Formula  Space group  Case  Theory  Remark  Result
WPt6Ni  P4/mmm  Au substituting for Pt (next to 8 Pt and 4 W), 1 in 24  HISS  -  DOS within ~0.4 eV of E$_F$ 0.365 states/eV per atom; spin polarisation of the electronic states near the Fermi level -23.60 %; total magnetic moment per cell 5.346 μ_B; largest on-site spin moment 0.989 μ_B
NbWS$_3$Se  Pm, #6  nanosheet, thickness of 2 layers  rev-vdW-DF2  doubtful  vacuum work function 5.8 eV
BaAu2SnSe4  I222  -  PET-OMat-S (machine-learned potential)  -  volume per atom 31 Å3/atom
Ti2Pt  -  (100) film, about 8 Å thick  PBEsol  -  vacuum work function 3.8 eV
uranium antimonide (USb)  Fm-3m, #225  (0 0 1) surface, 15.2 Å thick film  LDA  -  vacuum work function 4.0 eV
Hf$_4$CuZn  P4/mcc, #124  neutral Hf antisite on the Cu site (Hf$_\text{Cu}$), supercell size: 24 atoms  BLYP  -  DOS within ~0.4 eV of E$_F$ 1.045 states/eV per atom
Pt4PdCu4  I4/mmm  neutral Cu vacancy, 27-atom cell, from the pure elements  r2SCAN  -  energy of formation 1.4 eV
PtNi2Al3  Pmmm  In substituting for Al (next to 6 Al, 6 Ni and 2 Pt), 1 in 12  r2SCAN  -  DOS within ~0.4 eV of E$_F$ 0.397 states/eV per atom